Computed values

When Ni on Bi's site in rhombohedral Bi2Te3 (R-3m) is calculated with DD-RSH-CAM (remark: this charge state isn't settled), the distance from the Ni atom to its nearest neighbour, Te (charge -1) is 2.84 Å and the displacement of the Ni atom from the lattice site (charge -1) is 0.14 Å.